First-principles data

| compound | case | method | remark | adsorption energy (negative if bound) [eV] |
|---|---|---|---|---|
| BF3 adsorbed on Si0.5Ge0.5(100)-(2×1), with one Cl on each dimer atom | coverage 0.82 per nm², intact | rev-vdW-DF2//r2SCAN+rVV10 | not checked against measurements; one random arrangement of the alloy | -0.15 |